First-principles data

amorphous Ga-Zn oxide (Ga:Zn = 1:5), Zn atom (bonded to 4 O; 2.51 Å from the defect) at interstitial H (charge -1; as H on metal; nearest metals Zn at 1.7 Å, Zn at 2.0 Å, Zn at 2.4 Å, Zn at 2.5 Å and Zn at 2.9 Å) | r2SCAN (remark: such values missed their lab check; a learned potential made the glass; usually not the lowest form at this charge) | C_Q (e²qQ/h) of ⁶⁷Zn -21.4 MHz | quadrupole asymmetry parameter η 0.86
amorphous In-Zn-O with In:Zn = 1:5, Zn atom (bonded to 4 O; 3.78 Å from the defect) at an O vacancy holding one H (charge -1; as H on metal; the missing O was bonded to 1 In and 3 Zn; nearest metals Zn at 1.7 Å, Zn at 1.9 Å, In at 2.1 Å, Zn at 2.6 Å and Zn at 2.9 Å) | r2SCAN (remark: such values missed their lab check; a learned potential made the glass; it may ionize in a larger cell; metals trap two of the electrons, and in HSE06 such forms are almost never as stable as charge +1) | C_Q (e²qQ/h) of ⁶⁷Zn 11.7 MHz | quadrupole asymmetry parameter η 0.71
amorphous In-Zn-O with In:Zn = 1:1, Zn atom (bonded to 4 O at 1.85 to 1.99 Å), defect-free, quenched sample 5 | HSE06 on r²SCAN geometries (remark: such values missed their lab check; a learned potential made the glass) | C_Q (e²qQ/h) of ⁶⁷Zn -23.9 MHz
amorphous In-Zn-O with In:Zn = 1:2, Zn atom (bonded to 5 O; to 4 O without the defect; 2.68 Å from the defect) at an O vacancy holding two H (charge +2; as one H on metal and a hydroxyl; the missing O was bonded to 2 In and 2 Zn; nearest metals Zn at 1.9 Å, In at 2.4 Å, Zn at 2.7 Å, In at 2.7 Å and Zn at 3.1 Å) | r2SCAN (remark: such values missed their lab check; a learned potential made the glass; the sign means little, as η is near 1) | C_Q (e²qQ/h) of ⁶⁷Zn -22.7 MHz | quadrupole asymmetry parameter η 0.93
amorphous Ga-Zn-O with Ga:Zn = 1:2, Zn atom (bonded to 4 O; 2.65 Å from the defect) at interstitial H (charge -1; as a hydroxyl; nearest metals Zn at 2.2 Å, Zn at 2.4 Å, Zn at 2.5 Å, Zn at 2.6 Å and Zn at 2.7 Å) | r2SCAN (remark: such values missed their lab check; a learned potential made the glass; metals trap two of the electrons, and in HSE06 such forms are almost never as stable as charge +1; includes a lasting rearrangement of the glass) | C_Q (e²qQ/h) of ⁶⁷Zn 17.7 MHz | quadrupole asymmetry parameter η 0.83
amorphous In-Ga-Zn oxide (In:Ga:Zn = 1:3:6), Zn atom (bonded to 5 O at 1.94 to 2.22 Å), defect-free, quenched sample 7 | r2SCAN (remark: such values missed their lab check; a learned potential made the glass) | C_Q (e²qQ/h) of ⁶⁷Zn -16.4 MHz | quadrupole asymmetry parameter η 0.59
amorphous Ga-Zn-O with Ga:Zn = 1:1, Zn atom (bonded to 4 O; 3.81 Å from the defect) at interstitial H (charge +1; as a hydroxyl; nearest metals Zn at 2.5 Å, Ga at 2.5 Å, Zn at 2.5 Å, Zn at 2.6 Å and Ga at 2.8 Å) | HSE06 on r²SCAN geometries (remark: such values missed their lab check; a learned potential made the glass; includes a lasting rearrangement of the glass) | C_Q (e²qQ/h) of ⁶⁷Zn 16.8 MHz
a-InGaZnO (In:Ga:Zn = 2:1:3), Zn atom (bonded to 4 O at 1.90 to 2.06 Å) (the higher in coupling of 2 such), defect-free, quenched sample 5 | HSE06 on r²SCAN geometries (remark: such values missed their lab check; a learned potential made the glass) | C_Q (e²qQ/h) of ⁶⁷Zn 31.0 MHz
a-InGaZnO (In:Ga:Zn = 5:1:6), Zn atom (bonded to 5 O at 1.92 to 2.40 Å), defect-free, quenched sample 7 | HSE06 on r²SCAN geometries (remark: such values missed their lab check; a learned potential made the glass; the sign means little, as η is near 1) | C_Q (e²qQ/h) of ⁶⁷Zn 11.6 MHz
amorphous In-Zn-O with In:Zn = 1:3, Zn atom (bonded to 4 O; 3.55 Å from the defect) at an O vacancy (charge 0; the missing O was bonded to 4 Zn; nearest metals Zn at 1.6 Å, Zn at 1.8 Å, Zn at 1.9 Å, Zn at 2.1 Å and Zn at 3.5 Å) | HSE06 on r²SCAN geometries (remark: such values missed their lab check; a learned potential made the glass) | C_Q (e²qQ/h) of ⁶⁷Zn -16.6 MHz
amorphous Ga-Zn-O with Ga:Zn = 2:1, Zn atom (bonded to 4 O; 3.47 Å from the defect) at an O vacancy holding one H (charge -1; as H on metal; the missing O was bonded to 3 Ga; nearest metals Ga at 1.2 Å, Ga at 1.8 Å, Ga at 2.8 Å, Ga at 2.9 Å and Zn at 3.5 Å) | LAK on r²SCAN geometries (remark: such values missed their lab check; a learned potential made the glass; metals trap two of the electrons) | C_Q (e²qQ/h) of ⁶⁷Zn 25.3 MHz